Task: estimate the GGA-PBEsol result for BaIn₂O₄ (P2₁/m).
Answer: elastic-constant Debye temperature TD 336.2 K

Q: What does HSE give for KTlCu₂Br₄ (I222)?
A: The hole effective mass mh* harmonically averaged over directions is 1.431 m₀, the GH is 4.20 GPa, the Young's modulus (Voigt–Reuss–Hill average) is 11.02 GPa, the ω_max(Γ) of the simulation cell is 307.6 cm⁻¹, the Poisson's ratio νH in the Hill approximation is 0.313 and the speed of sound (longitudinal, polycrystalline) is 1.875 km s⁻¹.

Q: What does r²SCAN give for delta-Pd₂Al₃ (P3̄m1) (+2% biaxial strain in the (11-20) plane, other dimensions held)?
A: The electronic DOS in a window of about ±0.2 eV centered on the Fermi energy is 0.222 states/eV per atom, the strain energy per atom is 12.55 meV per atom and the avg. in-plane stress (+ = tension) is 6.040 GPa.

Task: estimate the r²SCAN+rVV10 result for AuO₂F₆ (P1̄) (at 1 GPa).
Answer: net magnetic moment μ 0.11 μB/atom

Q: What does GGA-PBEsol give for Pb3Se4 (Pbam) (remark: doubtful: it relaxed to a cell whose proportions differ from the given one's by over 8%; without LO-TO splitting)?
A: The highest Γ-point phonon frequency is 153 cm⁻¹.

Q: What does HSEsol give for Cu₂ZnSnO₄ (C2/m)?
A: The theoretical electronic band gap is 1.76 eV.

Q: What does GGA-PBEsol give for GeSi4C5 (I-4m2)?
A: The bulk modulus K is 214 GPa.

Task: estimate the GGA-PBEsol result for Na2ZnO2 (R-3m) (remark: without LO-TO splitting).
Answer: highest Γ-point phonon frequency 395 cm⁻¹

When unstrained TeO2 (α, P41212) is measured, the optical gap is 3.75 eV.
Q: What does HSE give for paratellurite (TeO₂) (+1.2% uniaxial strain along [100])?
A: The theoretical electronic band gap is 4.15 eV.

Task: estimate the PET-OMat-S (machine-learned potential) result for Zr₃RhAl₃Ge₂ (P6̄2m) (remark: without LO-TO splitting).
Answer: highest Γ-point phonon frequency 344 cm⁻¹

Task: estimate the HSE result for LiPbBr₃ (P2₁/m).
Answer: average volume per atom 34.0 Å³ per atom

Q: What does PET-OMAD-S (machine-learned potential) give for BaCaC₄N₄S₄ (C2)?
A: The frequency of the lowest Γ-point optical mode (negative values denote imaginary frequencies) is 33.08 cm⁻¹.

Q: What does GGA-PBEsol give for KCuH₂ (I4̄2d)?
A: The elastic-constant Debye temperature TD is 312.5 K.

Task: estimate the GGA-PBEsol result for Li₂HfZn₂In (I4/mmm).
Answer: electronic DOS in a window of about ±0.4 eV centered on the Fermi energy 0.421 states/eV per atom, GH 39.80 GPa, Young's modulus (Voigt–Reuss–Hill average) 96.65 GPa, ω_max(Γ) of the simulation cell 417.8 cm⁻¹, Poisson's ratio νH in the Hill approximation 0.214 and speed of sound (longitudinal, polycrystalline) 3.836 km s⁻¹

Task: estimate the r²SCAN+rVV10 result for Ge₃Bi₂Se₂Te₄ (R3m).
Answer: average volume per atom 28.7 Å³ per atom

Q: What does OFR2 give for InSnSb (P3m1) (-0.75% uniaxial strain along [0001]) (remark: doubtful)?
A: The ⟨vF⟩ is 8.484 10⁵ m/s.